Calculated properties

According to DFT (r2SCAN), BaF8Y2 (C2/m) (calculated at 600 K) has a 50% thermal conductivity accumulation frequency at 100 nm grain size of 72 1/cm and a 90% thermal conductivity accumulation frequency at 100 nm grain size of 280 1/cm.
At the DFT (r2SCAN) level, Ag2PdPt3S8 (P2/m) (calculated at 300 K) shows a frequency ω at which the normalized cumulative κL reaches 50% of 36 1/cm and a frequency ω at which the normalized cumulative κL reaches 90% of 130 1/cm.
At the DFT (r2SCAN) level, ordered BaZr0.75Ti0.25O3 (I4mm) (remark: signs depend on the cell's orientation) shows a second harmonic generation (SHG) coefficient d33 of 2.31 pm/V and a second harmonic generation (SHG) coefficient d31 of 1.37 pm/V.
At the r²SCAN with spin–orbit coupling level, electrons in AuIn5S8 (F-43m) (remark: The undoped crystal's own electrons and holes change the coefficient by 10 μV/K or more up to 10¹⁸ per cm³ at 300 K, up to 10¹⁹ at 600 K and up to 10¹⁹ at 900 K, and the second set's often at heavier doping and lower temperature too. Those values hang on the gap, and on giving electrons and holes the same relaxation time. r2SCAN usually makes a gap too narrow. HSE06 gives these bands a gap of 0.56 eV) shows a peak relaxation-time-normalized power factor at 300 K with S at least 100 μV K⁻¹ in absolute value of 1.1 ×10¹⁰ W/(m K² s).
According to r²SCAN with spin–orbit coupling, AuNa2Sb (Cmcm) (remark: The undoped crystal's own electrons and holes change the coefficient by 10 μV/K or more up to 10¹⁹ per cm³ at 600 K and up to 10¹⁹ at 900 K, and the second set's often at heavier doping and lower temperature too. Those values, of which some even have their sign reversed, hang on the gap, and on giving electrons and holes the same relaxation time. r2SCAN usually makes a gap too narrow. HSE06 gives these bands a gap of 0.53 eV) has an undoped a-axis Seebeck coefficient at 300 K of -128 μV/K, an undoped a-axis Seebeck coefficient at 600 K of -172 μV/K, an undoped a-axis Seebeck coefficient at 900 K of -160 μV/K, an intrinsic b-axis thermopower at 300 K of -257 μV/K, an intrinsic b-axis thermopower at 600 K of -153 μV/K and an intrinsic b-axis thermopower at 900 K of -76 μV/K.
At the hybrid DFT (HSE06) level, O12Tm6U (R-3) shows an ion-clamped dielectric constant of 3.89, a refractive index (RI) of 1.97, a birefringence of 0.053, a reflectance in the transparent region below the gap of 0.107 and an electronic polarizability αe of 29.8 Å³ per formula unit.
At the r²SCAN+rVV10 and r²SCAN level, S2Se3 (Cc) shows a position of the strongest infrared absorption band of 355 1/cm, an infrared intensity IIR of the strongest IR-active phonon of 15.5 km/mol, a ΣI_IR of 61.6 km/mol and a highest polar LO phonon frequency of 424 1/cm.
According to r²SCAN+rVV10, chalcopyrite-ordered In0.5Ga0.5As has a mean αL (100 K) of 2.7 ppm/K, a mean αL (200 K) of 5.1 ppm/K, a mean αL (300 K) of 5.8 ppm/K, a mean αL (400 K) of 6.1 ppm/K, a mean αL (500 K) of 6.2 ppm/K and a mean αL (700 K) of 6.4 ppm/K.